formula, space group, case, theory, result
rock salt yttrium(II) oxide, -, -, r²SCAN+SOC, density of electronic states g(E) within roughly 0.2 eV on either side of the Fermi level 0.394 states/eV per atom; mean Fermi velocity ⟨v_F⟩ 8.617 10⁵ m/s
Mg₄IrPtAl₂, "P6̄m2, hexagonal", -, DFT (PBEsol), density of electronic states g(E) within roughly 0.2 eV on either side of the Fermi level 0.441 states/eV per atom
VW₂, "P2₁/m, monoclinic", -, DFT-LDA, density of electronic states g(E) within roughly 0.2 eV on either side of the Fermi level 0.592 states/eV per atom
ZrNb₂Ti₃Ge₂Si, "Amm2, orthorhombic", (010)-plane biaxial strain: +1.2%, DFT (r2SCAN), density of electronic states g(E) within roughly 0.2 eV on either side of the Fermi level 0.308 states/eV per atom; strain energy E_s 4.208 meV/atom; mean in-plane normal stress in the tension-positive convention 3.415 GPa